At the HSE06 level, Hf$_{7}$S$_{12}$ in P-1 shows a calculated band-gap energy of 0.00 eV.
At the HSE06 level, C$_{19}$H$_{16}$ClNO$_{2}$ in P-1 shows a calculated band-gap energy of 3.74 eV.
At the r²SCAN level, RuNb$_{15}$ in Pm-3m shows a calculated band-gap energy of 0.00 eV.
According to HSE06, HgAsS$_{2}$Br in P2$_{1}$/m has a calculated band-gap energy of 1.61 eV.
According to HSE06, VBaTlO$_{4}$ in Pnma has a calculated band-gap energy of 4.69 eV.
At the HSE06 level, Nb$_{2}$MnCa$_{2}$O$_{8}$ in C2/c shows a calculated band-gap energy of 3.84 eV.
At the r2SCAN+rVV10 level, neptunium trichloride (NpCl$_{3}$) in Cmcm shows a calculated band-gap energy of 1.87 eV.
At the HSE06 level, Na4BaP2 in R-3m shows a calculated band-gap energy of 1.60 eV.
At the HSE06 level, Rb3Ba2UTe6 in C2/m shows a calculated band-gap energy of 1.41 eV.
According to r²SCAN, RePb$_{2}$O$_{5}$ in P2/c has a calculated band-gap energy of 0.24 eV.
According to HSE06, Sn$_{2}$Ru$_{3}$Ta$_{2}$ in R3m has a calculated band-gap energy of 0.90 eV.
According to r2SCAN+rVV10, SnScRbI$_{6}$ in P312 has a calculated band-gap energy of 2.21 eV.
At the HSE06 level, Pd$_{8}$BaO$_{16}$ in Pc shows a calculated band-gap energy of 0.14 eV.
At the r²SCAN level, Ti$_{4}$Sc$_{3}$ in P6$_{3}$/m shows a calculated band-gap energy of 0.00 eV.
According to HSE06, Zn$_{2}$PdCa$_{2}$P$_{3}$ in P6$_{3}$/mmc has a calculated band-gap energy of 0.00 eV.
According to HSE06, ScY$_{3}$Se$_{4}$ in Cmmm has a calculated band-gap energy of 0.00 eV.